pristine Ir(111), ordered monolayer of the carboxylic acid C8H8O2 (R-COOH → RCOO* + ½ H2, R = benzyl), coverage 4.49 molecules nm⁻², 2 per surface cell | optB88-vdW on rev-vdW-DF2 geometries (remark: this kind of calculation missed its lab check; such changes were mostly too negative; noisy by about 0.05 eV) | overlayer-induced change in work function ΔW: -1.89 eV
pristine Al(111), ordered monolayer of the phosphonic acid C11H25O3P (R-PO(OH)2 → RPO3H* + ½ H2, R = undecyl), coverage 4.84 molecules nm⁻², 1 per surface cell | BEEF-vdW on rev-vdW-DF2 geometries (remark: this kind of calculation missed its lab check; such changes were mostly too negative; a thicker slab binds a little more weakly) | overlayer-induced change in work function ΔW: -1.97 eV
bare Au(111), ordered monolayer of the phosphonic acid C6H7O3P (R-PO(OH)2 → RPO3* + H2, R = phenyl), 4.58 molecules per nm², 2 per cell | r²SCAN+rVV10 on rev-vdW-DF2 geometries (remark: this kind of calculation missed its lab check; such changes were mostly too negative; without the herringbone reconstruction) | overlayer-induced change in work function ΔW: 0.08 eV
clean RuO2(110) surface, ordered monolayer of the sulfonic acid C4H10O3S (R-SO3H → RSO3* + H*, R = butyl, H* on a surface anion), coverage 3.4 molecules nm⁻², 2 per surface cell | BEEF-vdW on rev-vdW-DF2 geometries (remark: this kind of calculation missed its lab check; r2SCAN+rVV10's magnetism here may be an artefact; such changes were mostly too negative; without spin, though the layer may be magnetic) | overlayer-induced change in work function ΔW: 0.15 eV
clean MgO(100) surface, ordered monolayer of the amine C4H11N (R-NH2 → RNH2*, R = butyl), coverage 3.25 molecules nm⁻², 2 per surface cell | rev-vdW-DF2 (remark: this kind of calculation missed its lab check; such changes were mostly too negative) | work function change upon coating (vacuum level shift, no band bending): -1.10 eV
bare tetragonal SrTiO3(001), TiO2-ended, ordered monolayer of the carboxylic acid C11H5F17O2 (R-COOH → RCOO* + H*, R = 1H,1H,2H,2H-perfluorodecyl, H* on a surface anion), 3.3 molecules per nm², 1 per cell | r²SCAN+rVV10 on rev-vdW-DF2 geometries (remark: this kind of calculation missed its lab check; such changes were mostly too negative) | work function change upon coating (vacuum level shift, no band bending): 0.94 eV
bare Co(0001), ordered monolayer of the phosphonic acid C10H6F17O3P (R-PO(OH)2 → RPO3H* + ½ H2, R = 1H,1H,2H,2H-perfluorodecyl), 3.17 molecules per nm², 1 per cell | rev-vdW-DF2 (remark: this kind of calculation missed its lab check; such changes were mostly too negative) | overlayer-induced change in work function ΔW: 0.00 eV
clean wz-ZnO(10-10) surface, ordered monolayer of the amine C18H39N (R-NH2 → RNH2*, R = octadecyl), coverage 3.98 molecules nm⁻², 2 per surface cell | optB88-vdW on rev-vdW-DF2 geometries (remark: this kind of calculation missed its lab check; such changes were mostly too negative) | work function change upon coating (vacuum level shift, no band bending): -2.46 eV